First-principles data

1. Zn4Hg2SeTe5 (space group P3m1): HSE06 hybrid DFT calculated largest eigenvalue gap in the neighborhood of the Fermi level 0.637 eV, calculated energy gap between occupied and unoccupied states 0.637 eV
2. Ba2Mg3Al (space group R-3m): SG4 N(E) within ~0.4 eV of E_F 0.800 states/eV per atom